monoclinic Zr2RhGe (P21/m) by MS0 => formation energy -0.88 eV/atom
W2AlSi3 (P4mm) by SCAN => formation energy -0.23 eV/atom
hexagonal LiIBr2 (P63/mmc) by BEEF-vdW => formation energy -0.98 eV/atom
cubic ScRuNiIn (F-43m) by r²SCAN+rVV10 => formation energy -0.43 eV/atom
Cd2GeSiAs3P (P1) by PET-OMAD-S (machine-learned potential) => formation energy -0.09 eV/atom
trigonal HfZrO (P3m1) by DFT-LDA => formation energy -2.03 eV/atom
CaV2O6 (C2/m) by AM05 => formation energy -2.75 eV/atom [experiment: formation enthalpy = -2329.3 kJ/mol (single crystal, 298 K)]
hexagonal Ti2InC (P63/mmc) by hybrid DFT (HSE06) => formation energy -0.82 eV/atom
MgCd4Se5 (I-4m2) by DFT-LDA => formation energy -0.67 eV/atom
trigonal Ti3SSe3Te2 (P3m1) by rVV10 => formation energy -1.00 eV/atom
cubic ScZrRh2 (Fm-3m) by SG4 => formation energy -0.85 eV/atom
Au3In (Pmm2) by hybrid DFT (HSE06) (remark: doubtful: it includes the strain energy of another functional's geometry) => formation energy -0.12 eV/atom
CdSn4Te5 (I4/mmm) by DFT (r2SCAN) => formation energy -0.29 eV/atom
hexagonal ordered SrZnGe0.5Sn0.5 (P-6m2) by PET-OMat-S (machine-learned potential) => formation energy -0.51 eV/atom
monoclinic ordered Sr0.5Ca0.5BiF5 (C2) by PET-MAD-S 1.6+D3(BJ) (machine-learned potential) => formation energy -3.33 eV/atom
Rb2MgH4 (I4/mmm) by WC => formation energy -0.38 eV/atom
tetragonal Sc6CoNi3Zn2 (I4mm) by PET-OMat-S (machine-learned potential) => formation energy -0.44 eV/atom
tetragonal Ta3Ga2 (P4/mbm) by PET-OMAD-S (machine-learned potential) => formation energy -0.33 eV/atom
tetragonal ordered Li0.5Na0.5Cl (I-42d) by DFT (PBEsol) => formation energy -1.81 eV/atom
triclinic ZnIn3PTe2Se2 (P1) by PET-MAD-S 1.6 (machine-learned potential) => formation energy -0.58 eV/atom
SnGe2C (R3m) by r²SCAN+SOC (remark: doubtful: it includes the strain energy of another functional's geometry) => formation energy 0.46 eV/atom
orthorhombic GeSi3C3Sn (Amm2) by hybrid DFT (HSE06) => formation energy 0.27 eV/atom
PdAlO2 (P63/mmc) by MS2 (remark: doubtful: it includes the strain energy of another functional's geometry) => formation energy -2.06 eV/atom
tetragonal Sc2VZn (P4/mmm) by MS1 (remark: not the ground state; doubtful: it includes the strain energy of another functional's geometry) => formation energy 0.01 eV/atom
Sr2PtO4 (Cmmm) by SevenNet-l3i5 (machine-learned potential) => formation energy -1.86 eV/atom
orthorhombic CdY3N (Pmmm) by hybrid DFT (HSE06) => formation energy -0.84 eV/atom
rhombohedral BaHfSe3 (R-3c) by MACE-MPA-0 (machine-learned potential) => formation energy -1.61 eV/atom
In2GeF4 (I4/mmm) by MS0 (remark: doubtful: it includes the strain energy of another functional's geometry) => formation energy -1.70 eV/atom
tetragonal Sc2SbSe (P4/mmm) by DFT (PBEsol) => formation energy -1.31 eV/atom
monoclinic ordered Sn2Se0.5S2.5 (Pm) by hybrid DFT (HSE06) (remark: doubtful: it includes the strain energy of another functional's geometry) => formation energy -0.33 eV/atom
tetragonal Li5PS (P4/mmm) by rSCAN => formation energy -1.05 eV/atom
trigonal Cd6Se3Te2S (P31m) by hybrid DFT (HSE06) => formation energy -0.70 eV/atom